* SnGe5Si2 (space group R3m): r2SCAN (remark: without LO-TO splitting) highest-frequency Γ mode without LO–TO splitting 465 cm⁻¹